rev-vdW-DF2 predicts that an ordered monolayer of the silanetriol C4H12O3Si (O-H* + R-Si(OH)3 → O-Si(OH)2R* + H2O, R = butyl) on α-quartz SiO2(10-10) with 7.6 vicinal silanols per nm² (3.82 molecules per nm², 1 per cell) (remark: the silanes aren't cross-linked) has a count of tail torsion angles in the gauche state of 0 per cell, a ⟨N_bonds⟩ (molecule–surface) of 1 per molecule and an adsorbate–surface Si–O bond length of 1.71 Å.